formula  space group  system  theory  remark  result  measured
Ba5Bi2OS  P4/mmm  -  MACE-MPA-0 (machine-learned potential)  -  cell volume per atom 38.5 Å³ per atom  -
intermetallic NbWAu8  Cmmm  -  HSE06  -  ΔHf 0.08 eV atom⁻¹  -
Ca2Co2O5  Ima2  -  HSEsol  not the ground state  net spin moment 0.67 μB per atom  -
CdGaAsS  R3m  -2% biaxial strain in the (0001) plane  HSE06  -  calculated Eg^dir 1.469 eV  -
SrGaAlS4 (strontium gallium aluminum sulfide)  P4/nbm  -  HSE06  -  electron effective mass m* 0.38 m0  -
FrAu3Se2 (francium gold selenide)  C2/m  -  PBEsol  -  cell volume per atom 30.3 Å³ per atom  -
HgN2  C2/m  -  r2SCAN  -  frequency of the lowest Γ-point optical mode (negative values denote imaginary frequencies) -51.59 cm^-1  -
Nb2CuGe  P4/mmm  -  r2SCAN  -  frequency of the lowest Γ-point optical mode (negative values denote imaginary frequencies) 121.9 cm^-1  -
intermetallic CuGaSn  F-43m  -  LDA  without LO-TO splitting  ω_max(Γ) 174 cm^-1  -
NiAg2Cu3  P2/m  -  BLYP  -  ΔHf 0.14 eV atom⁻¹  -
HfSe2 (hafnium selenide)  Pnma  -  HSE06  -  calculated bandgap energy 0.84 eV  HfSe2 (P-3m1): band gap 1.1 eV
intermetallic MgCu  Cmcm  on the lattice of MgZn  MS0  -  N(E) within ~0.2 eV of EF 0.352 states/eV per atom; ⟨vF⟩ 9.466 10⁵ m/s  -
TaAsO  P21/c  -  SevenNet-0 (machine-learned potential)  doubtful: it relaxed to a cell whose proportions differ from the given one's by over 8%  incompressibility 141 GPa  -
Ga2Al3As5  Cm  at 4 GPa  HISS+SOC  -  calculated Eg^dir 2.929 eV  -
LuAuSi (lutetium gold silicide)  P63mc  -  HSE06  -  frequency of the lowest Γ-point optical mode (negative values denote imaginary frequencies) 76.33 cm^-1  -
GeBi2S2Te2  R3m  -  optB88-vdW  -  polycrystalline shear modulus in the Voigt-Reuss-Hill approximation 20.81 GPa; Young's modulus E in the Hill approximation 51.83 GPa; single-crystal elastic constant C11 81.12 GPa; single-crystal elastic constant C12 23.54 GPa; single-crystal elastic constant C13 21.89 GPa; single-crystal elastic constant C33 34.89 GPa  -
Mg3Zn3GeO8  C2/m  -  MACE-MPA-0 (machine-learned potential)  -  incompressibility 137 GPa  -
P2S  P21/m  -  HSE06+D3(BJ)  -  calculated bandgap energy 0.90 eV  -
intermetallic In2CuAg  Pm  -  LDA  -  N(E) within ~0.2 eV of EF 0.338 states/eV per atom  -
Cu2CdGeS2Se2  Fmm2  -3.6% biaxial strain in the (001) plane, other dimensions held  CAM-B3LYP  -  calculated Eg^dir 4.143 eV; energy difference ΔE with respect to the unstrained lattice 28.98 meV atom⁻¹; mean in-plane stress (negative in compression) -6.377 GPa  -
PtZn2Si (platinum zinc silicide)  P63/mmc  -  r2SCAN  -  phonon contribution to the basal-plane electrical resistivity at 300 K 14.94 μΩ-cm; phonon-limited electrical resistivity ρc at 300 K 56.48 μΩ-cm; total EPC strength λ 0.443; electronic mean free path at T = 300 K 10.55 nm  -
intermetallic BaAgZn2Ga  Imm2  at 4 GPa  r2SCAN  -  N(E) within ~0.2 eV of EF 0.406 states/eV per atom  -
BSi2As  I-42d  +1.5% biaxial strain in the (001) plane  optB86b-vdW  -  energy difference ΔE with respect to the unstrained lattice 4.723 meV atom⁻¹; mean in-plane stress (negative in compression) 3.027 GPa  -
Rb2MgI4 (rubidium magnesium iodide)  I4/mmm  -  PET-MAD-S 1.6 (machine-learned potential)  -  incompressibility 13 GPa  -
t-HfO2  -  +2.4% biaxial strain in the (100) plane  PET-MAD-S 1.6+D3(BJ) (machine-learned potential)  -  energy difference ΔE with respect to the unstrained lattice 11.95 meV atom⁻¹; mean in-plane stress (negative in compression) 6.698 GPa  -
intermetallic MnNi5  P-6m2  -  HSE06  -  ΔHf -0.04 eV atom⁻¹  -
intermetallic BaAu5  F-43m  -  HSE06  -  N(E) within ~0.2 eV of EF 0.403 states/eV per atom  -
intermetallic AgNiCu2  Pmm2  -  optPBE-vdW  -  N(E) within ~0.2 eV of EF 0.509 states/eV per atom; ⟨vF⟩ 4.779 10⁵ m/s  -
MgCdPb2P4  I-4  -  PBEsol  -  ΔHf 0.02 eV atom⁻¹  -
MgGa2Te4 (magnesium gallium telluride)  R-3m  -  optB86b-vdW  doubtful: it includes the strain energy of another functional's geometry  ΔHf -0.43 eV atom⁻¹  -
LaTiAlGe2 (lanthanum titanium aluminum germanide)  I-4m2  -  PBEsol  doubtful: the average over energy may be far from the value at the Fermi level itself, and can even change the other way  N(E) within ~0.2 eV of EF 0.706 states/eV per atom  -
Na4H2O2BrCl  Pm  -2% uniaxial strain along [010]  PET-OMat-S (machine-learned potential)  -  cell volume per atom 16.6 Å³ per atom  -